{"compound": "orthorhombic Cu1 Ge2 Ir1", "space_group": "#58", "method": "PET-OMat-S (machine-learned potential)", "mean atomic volume [A^3/atom]": 16.3}